First-principles data

amorphous In-Ga-Zn oxide (In:Ga:Zn = 4:1:1), O atom (bonded to 4 In; 3.24 Å from the defect) at an O vacancy holding two H (charge +2; as one H on metal and a hydroxyl; the missing O was bonded to 4 In; nearest metals In at 2.1 Å, In at 2.2 Å, In at 2.3 Å, In at 2.7 Å and In at 3.6 Å) | LAK on r2SCAN geometries (remark: such values missed their lab check; a learned potential made the glass; includes a lasting rearrangement of the glass) | nuclear quadrupole coupling constant C_Q of ¹⁷O: 2.53 MHz
pristine (1̄11) facet of m-HfO₂, one impact of a neutral 25 eV H atom, incident along the normal, on a line that passes 0.80 Å from O 1.2 Å below the top and 1.59 Å from Hf 1.2 Å below the top, slab at 0 K | r2SCAN molecular dynamics (remark: one trajectory, not a mean) | projectile–Hf d_min over the whole run: 1.37 Å | projectile–O d_min over the whole run: 0.67 Å | highest recoil energy among the slab's oxygen atoms: 0.84 eV | highest recoil energy among the slab's hafnium atoms: 0.02 eV
alpha-quartz SiO2 [P3221], B on Si's site next to Ga on Si's site, charge -1, spin 1/2, about C1 symmetry, nucleus: Si with 4 O at 1.60 to 1.62 Å, 3.56 Å from the atom with the most spin | PBEsol on HSE06 geometries | atomic spin population (Voronoi partitioning): 0.002 electrons
gaseous InBr2⁻, singlet, anion of: indium dibromide | ωB97X-D3(BJ) | harmonic wave number ν̃ of vibration 1 of 3 in order of increasing energy: 58 1/cm | harmonic wave number ν̃ of vibration 2 of 3 in order of increasing energy: 168 1/cm | harmonic wave number ν̃ of vibration 3 of 3 in order of increasing energy: 182 1/cm
monolayer H-MoTe2 on a polar monolayer of α-In2Se3-type Ga2S3, 1×1 on 1×1 cells, the polar layer strained to fit, the polar layer's dipole away from H-MoTe2, which lies on its sixfold side | r2SCAN+rVV10 (remark: not checked against measurements) | valence band offset (H-MoTe2's edge minus the polar layer's): 1.841 eV | valence band edge of H-MoTe2 relative to the vacuum below the polar layer: -3.593 eV | conduction band offset (H-MoTe2's edge minus the polar layer's): 0.881 eV | conduction band edge of H-MoTe2 relative to the vacuum below the polar layer: -2.393 eV
TaSi2 [P6222], Cu migration by the interstitial mechanism | RPBE on r2SCAN geometries (remark: not checked against measurements) | energy barrier for migration parallel to [100]: 1.44 eV | Em (3D): 1.74 eV | transition-state solution energy of Cu, highest saddle, vs. elemental bulk Cu: 4.04 eV
TaC [Fm3̄m], fluorine interstitial, lowest-energy site, F kicks out C and occupies its site, F coordinated by 6 Ta and 4 C, host C displaced off-lattice | r²SCAN | net Bader charge of fluorine: -0.88 e | fluorine atomic volume V from Bader partitioning: 9.2 Å3
W growth on W(110) by thermal ALD, half-cycle A: WCl₅, half-cycle B: O₂, doses: 10 Pa for 2 s then 100 Pa for 10 s, with 5 s purges | a mean-field microkinetic model on r2SCAN+rVV10//rev-vdW-DF2 (worse than guessing on published processes) (remark: this model missed its lab check; saturation is unsure, as dense layers rebuild the surface; no growth of W, with solid WO3 favoured; that may be false, as this functional puts deposition too far uphill) | net number of W atoms deposited per unit area per cycle at 100 °C: 0.00 atoms/nm²